DFT results

* amorphous As2Se3, reaction As-As + H2O → As-OH + H-As of one molecule with one As-As bond, at one 2.48 Å bond picked as typical, with the attacked As bonded to 2 Se and 1 As, and the leaving As to 2 Se and 1 As at angles of 87° and 88° to the bond, before the molecule comes: r2SCAN+rVV10 (remark: a learned potential made the glass) Bader charge of the attacked As 0.36 e, Bader charge of the leaving As 0.33 e